Ca$_2$LaFeO$_6$ (calcium lanthanum iron oxide) (space group Fm$\bar{3}$m) / HSE06 hybrid DFT (remark: not the ground state) / density 4.515 g/cm³ / mean distance to the nearest neighbour 2.082 Å / lattice constant a 8.172 Å / mean distance from the Ca site to its 12 nearest neighbours 2.897 Å
Co$_2$Ni$_3$Ag intermetallic (space group P4/mmm), -1.5% biaxial strain in the (001) plane / HSE06 hybrid DFT / calculated band gap 0.0 eV